DFT results

r2SCAN+rVV10//rev-vdW-DF2 predicts that the surface reaction SiH3F_ads → SiH2F_ads + H_ads on single-crystal Ru(0001) (remark: the same calculation in rev-vdW-DF2 missed its lab check; it probably has a faster way to split; no saddle, as the path falls straight to the products; a reactant or product has no intact minimum; further bonds break past the saddle) has an Ea,app along the proposed path (gas-phase reactant as reference) of -3.61 eV. HSE06-D3(BJ)//r2SCAN+rVV10 predicts that an inhibitor layer of aniline (bound by aniline → C6H6N* + H*, opening a bond of the surface) on Si(100)-(2×1), with one H on each dimer atom (1.18 nm² cell) (remark: r2SCAN+rVV10 missed its lab check on layers' densities and losses; this layer may not form) has a differential reaction energy per molecule between coverages of 0 and 0.8 nm⁻² of -0.64 eV, a differential reaction energy per molecule between coverages of 0.8 and 1.7 nm⁻² of -1.01 eV, a differential reaction energy per molecule between coverages of 1.7 and 2.5 nm⁻² of -0.53 eV and a differential reaction energy per molecule between coverages of 2.5 and 3.4 nm⁻² of -0.61 eV.